Al(CH3)3 adsorbed on Al-terminated Al3Ti(110) precovered with 6.4 I per nm² (1.4 nm² cell) was studied in RPBE//rev-vdW-DF2 (remark: the same calculation in rev-vdW-DF2 missed its lab check on clean surfaces; an adsorbed state may be short-lived; the layer has a lower arrangement that the search missed; it binds differently on the clean surface), where its change in adsorption energy from the clean surface (positive if weaker) equals 0.18 eV.
CH$_3$O on Ru(0001) at an initial Cp coverage of 1.9 nm⁻² (supercell area of 1.59 nm²) was studied in RPBE//rev-vdW-DF2 (remark: the same calculation in rev-vdW-DF2 missed its lab check on clean surfaces; the clean surface's cell may differ in width), where its change in adsorption energy from the clean surface (positive if weaker) equals 0.28 eV.
SiH2Cl2 adsorbed on Ru/Si-terminated CsCl-type RuSi(110) precovered with 3.1 PF3 per nm² (supercell area of 0.97 nm²) was studied in rev-vdW-DF2 (remark: this method missed its lab check on clean surfaces; it may split as it lands; an adsorbed state may be short-lived), where its change in adsorption energy from the clean surface (positive if weaker) equals 0.44 eV.
SiH$_2$I adsorbed at Ni/Si-terminated NiSi(111) with 1.9 nm⁻² of pre-adsorbed dmap (1.54 nm² cell, dmap: 1-dimethylamino-2-propoxide) was studied in r2SCAN+rVV10//rev-vdW-DF2 (remark: the same calculation in rev-vdW-DF2 missed its lab check on clean surfaces; the layer has a lower arrangement that the search missed; the clean surface's cell may differ in width), where its change in adsorption energy from the clean surface (positive if weaker) equals 0.03 eV.
CH$_3$ on Mo(321) at an initial Cp coverage of 2.4 nm⁻² (supercell area of 1.67 nm²) was studied in r2SCAN+rVV10//rev-vdW-DF2 (remark: the same calculation in rev-vdW-DF2 missed its lab check on clean surfaces; the layer has a lower arrangement that the search missed; the clean surface was searched harder than the layer; the clean surface's cell may differ in width), where its change in adsorption energy from the clean surface (positive if weaker) equals 0.43 eV.
adsorbed SiH$_3$N(CH$_3$)$_2$ on CoSi(100) (mixed Co/Si termination, PF$_3$ precoverage 4.3 nm⁻²) (supercell area of 1.17 nm²) was studied in optB88-vdW//rev-vdW-DF2 (remark: the same calculation in rev-vdW-DF2 missed its lab check on clean surfaces; an adsorbed state may be short-lived; it may split as it lands), where its change in adsorption energy from the clean surface (positive if weaker) equals 0.66 eV.
Within RPBE//rev-vdW-DF2, SiHI$_2$ adsorbate on RhSi(011) in the MnP structure type (axis setting b < a < c), Si-terminated and precovered with 8.2 I atoms per nm² (supercell area of 1.58 nm²) (remark: the same calculation in rev-vdW-DF2 missed its lab check on clean surfaces; the layer rearranges into a higher form than its reference, and a lower one may exist; an adsorbed state may be short-lived) is found to have a change in adsorption energy from the clean surface (positive if weaker) of 3.61 eV.
Cu(P(CH3)3)(acac) adsorbed on Al-terminated θ-CuAl2(001) precovered with 1.6 acac per nm² (1.83 nm² cell, acac: acetylacetonate) was studied in rev-vdW-DF2 (remark: this method missed its lab check on clean surfaces; the surface itself rearranges; an adsorbed state may be short-lived; it may split as it lands; a bond is so stretched that an adsorbate may be little more than its pieces), where its change in adsorption energy from the clean surface (positive if weaker) equals 0.02 eV.
Within rev-vdW-DF2, SiH3 adsorbed on Rh(211) precovered with 1.7 acac per nm² (1.78 nm² cell, acac: acetylacetonate) (remark: this method missed its lab check on clean surfaces; an adsorbed state may be short-lived; a bond is so stretched that an adsorbate may be little more than its pieces; the clean surface was searched harder than the layer; the clean surface's cell may differ in width) is found to have a change in adsorption energy from the clean surface (positive if weaker) of 0.10 eV.
Al(CH3CH(CH2)CH3)3 adsorbed on Al/Ni-terminated NiAl(110) precovered with 6.1 Cl per nm² (supercell area of 1.64 nm²) was studied in rev-vdW-DF2 (remark: this method missed its lab check on clean surfaces; the layer rearranges into a higher form than its reference, and a lower one may exist; an adsorbed state may be short-lived; it may split as it lands; the search may have missed a lower arrangement of the layer; it binds differently on the clean surface), where its change in adsorption energy from the clean surface (positive if weaker) equals 0.25 eV.
Within rev-vdW-DF2, NO on Ir(111) at an initial Cp coverage of 1.9 nm⁻² (supercell area of 1.61 nm²) (remark: this method missed its lab check on clean surfaces; the layer has a lower arrangement that the search missed; the clean surface's cell may differ in width) is found to have a change in adsorption energy from the clean surface (positive if weaker) of -0.06 eV.
Within RPBE//rev-vdW-DF2, SiH4 adsorbed on Si-terminated CoSi2(111) precovered with 5.4 Co per nm² (1.12 nm² cell) (remark: the same calculation in rev-vdW-DF2 missed its lab check on clean surfaces; an adsorbed state may be short-lived; it may split as it lands; it binds differently on the clean surface) is found to have a change in adsorption energy from the clean surface (positive if weaker) of -1.23 eV.